crystal; space group; method; remark; result; experiment
FePtO2; R-3m; r2SCAN meta-GGA; -; paramagnetic Curie–Weiss temperature -325 K; -
Eu2IBr3; P63mc; r2SCAN+U; -; paramagnetic Curie–Weiss temperature 3.9 K; -
tetragonal CaGd2S2F4; I4/mmm; r2SCAN meta-GGA; -; paramagnetic Curie–Weiss temperature -0.97 K; -
hexagonal Y-Fe-Ga-Sn compound Y3FeGa3Sn2; P-62m; r2SCAN meta-GGA; -; paramagnetic Curie–Weiss temperature -751 K; -
O1-CoO2; P-3m1; r2SCAN meta-GGA; -; paramagnetic Curie–Weiss temperature -103 K; -
cubic V-Mn-In compound V6MnIn; Pm-3; r2SCAN meta-GGA; -; paramagnetic Curie–Weiss temperature -413 K; -
hexagonal Ti-Pt-Ag-Al compound Ti2PtAgAl2; P-6m2; r2SCAN meta-GGA; -; paramagnetic Curie–Weiss temperature 231 K; -
hexagonal ZrCrAs (zirconium chromium arsenide); P-62m; r2SCAN meta-GGA; -; paramagnetic Curie–Weiss temperature 294 K; -
tetragonal Hf2TiPtN (hafnium titanium platinum nitride); P4/mmm; r2SCAN meta-GGA; -; paramagnetic Curie–Weiss temperature 3.0 K; -
tetragonal V-Ni-Pd compound VNiPd2; I4/mmm; r2SCAN meta-GGA; -; "paramagnetic Curie–Weiss temperature -14 K; highest magnon speed 95 km s⁻¹"; -
Sr2ScCrAsO3; P4/nmm; r2SCAN meta-GGA; With all its spins parallel, the crystal lies 198 meV per spin above this order in r2SCAN, which is far more than in the model. So its spins don't follow the model, and none of these values can be relied on; paramagnetic Curie–Weiss temperature 473 K; -
orthorhombic Cr-Co compound CrCo2; Cmcm; r2SCAN meta-GGA; -; paramagnetic Curie–Weiss temperature -436 K; -
TiV3; Fm-3m; r2SCAN meta-GGA; -; paramagnetic Curie–Weiss temperature -730 K; -
monoclinic YPd2F8 (yttrium palladium fluoride); C2/m; r2SCAN meta-GGA; -; "paramagnetic Curie–Weiss temperature 91 K; magnon band width 375 meV; highest magnon speed 41 km s⁻¹"; -
tetragonal Zr2FeIr2CuAl2; P-4m2; r2SCAN meta-GGA; -; "paramagnetic Curie–Weiss temperature -49 K; spin-wave velocity along the slowest direction 61 km s⁻¹"; -
monoclinic La-Co-In compound La4Co2In5; P2/m; r2SCAN meta-GGA; -; paramagnetic Curie–Weiss temperature 758 K; -
tetragonal Nb-V-Pd compound NbVPd2; P4/mmm; r2SCAN meta-GGA; The state that began with all its spins parallel has moments of quite other sizes, and lies 9.5 meV per spin above this order in r2SCAN, which is far more than in the model. So its spins don't follow the model, and none of these values can be relied on; paramagnetic Curie–Weiss temperature 103 K; -
orthorhombic Sc-Zr-Fe compound Sc2ZrFe; Cmcm; r2SCAN meta-GGA; -; "paramagnetic Curie–Weiss temperature -3.1 K; highest magnon speed 78 km s⁻¹"; -
monoclinic Ru-Rh-Pt compound RuRhPt6; C2/m; r2SCAN meta-GGA; -; paramagnetic Curie–Weiss temperature 137 K; -
Eu2Zn2As3; C2/m; r2SCAN+U; -; paramagnetic Curie–Weiss temperature 15 K; -
α-MnO2; -; r2SCAN+U; -; paramagnetic Curie–Weiss temperature -20 K; MnO2 (phase not stated): Curie-Weiss temperature -480 K
rhombohedral Eu2PBr; R-3m; r2SCAN+U; -; paramagnetic Curie–Weiss temperature -12 K; -
hexagonal Y5Sb3 (yttrium antimonide); P6_3/mcm; r2SCAN meta-GGA; -; paramagnetic Curie–Weiss temperature 232 K; -
monoclinic CuGeO3; C2/m; r2SCAN+U+rVV10; -; paramagnetic Curie–Weiss temperature -23 K; -
tetragonal EuClF; P4/nmm; r2SCAN+U; -; paramagnetic Curie–Weiss temperature 2.0 K; -
EuHCl; P4/nmm; r2SCAN+U; -; paramagnetic Curie–Weiss temperature -5.0 K; -
orthorhombic CuMg14NiO16 (copper magnesium nickel oxide); Pmmm; r2SCAN meta-GGA; -; paramagnetic Curie–Weiss temperature -242 K; -
NbCoRhIr; Pmmm; r2SCAN meta-GGA; With all its spins parallel, the crystal lies 35 meV per spin above this order in r2SCAN, which is far more than in the model. So its spins don't follow the model, and none of these values can be relied on; paramagnetic Curie–Weiss temperature 274 K; -
orthorhombic Ti-Pd-Al compound Ti3Pd2Al3; Immm; r2SCAN meta-GGA; -; paramagnetic Curie–Weiss temperature 139 K; -
monoclinic Na3LiNiRuO6; C2; r2SCAN meta-GGA; -; paramagnetic Curie–Weiss temperature -25 K; -
cubic MoMn3N (molybdenum manganese nitride); Pm-3m; r2SCAN meta-GGA; -; paramagnetic Curie–Weiss temperature 56 K; -
double perovskite Sr2FeIrO6; C2/m; r2SCAN meta-GGA; -; paramagnetic Curie–Weiss temperature 59 K; -